DFT results

At the r²SCAN level, the YPdGe₂(001) surface in Cmcm (slab thickness = 6.4 Å) shows a work function Φ of 4.1 eV.
According to LDA, the (10-10) surface of CaAu2AgZn2 in P-3m1 (7.7 Å film) has a work function Φ of 4.1 eV.
According to r²SCAN, the Au₄Cu₂Zn₃(010) surface in C2/m (slab thickness = 3.8 Å) has a work function Φ of 4.6 eV.
At the MS-B86bl level, the Bi₂Sb₂Te₃(11-20) surface in R-3m (slab thickness = 4.4 Å) (remark: doubtful) shows a work function Φ of 4.1 eV.